DFT results

When the reaction Si-CH3 + CH3OH → Si-OCH3 + CH4 of one molecule with one Si-CH3 bond in a-SiCN:H with 39 at.% H (modeled as Si36N22C28H54) (in the product state for a single 1.86 Å bond selected for its low transition-state energy, attacked Si coordinated by 2 N and 2 C, leaving C by 3 H and 1 Si at 110°, 111° and 112° to that bond) is calculated with r2SCAN+rVV10 (remark: the glass is a bond-switching model), the Bader atomic charge Q of the attacked silicon centre is 3.07 e and the net Bader charge on the reacting molecule's O is -1.39 e.
When an Al vacancy in hexagonal Al5W in P6322, hexagonal (Al(2d) site) is calculated with LAK + defect scattering theory (remark: not checked against measurements; only the initial slope, as a whole at.% may add far less), the average residual resistivity per at.% over crystal directions, dilute limit is 15.7 μΩ cm per at.%.
We ran optB88-vdW//rev-vdW-DF2 on the reaction Mo(N(CH3)2)* → Mo(CH3NCH2)* + H* on Mo(111) (remark: the same calculation in rev-vdW-DF2 missed its lab check; the barrier may be too low, as DFT didn't follow the whole path) and found that its forward barrier Ea,fwd, referenced to the adsorbed reactant is 0.63 eV.
When FeB-type HfSi in Pnma (r2SCAN structure, axes b < c < a) is calculated with LAK, the ρλ along the a axis at constant λ is 32.8 ×10⁻¹⁶ Ω m², the b-axis ρ₀λ figure of merit in the constant-mean-free-path approximation is 28.9 ×10⁻¹⁶ Ω m², the product of bulk resistivity and electron mean free path for current along c, with constant mean free path is 35.0 ×10⁻¹⁶ Ω m² and the ρλ product (constant mean free path, from the direction-averaged conductivity) is 32.0 ×10⁻¹⁶ Ω m².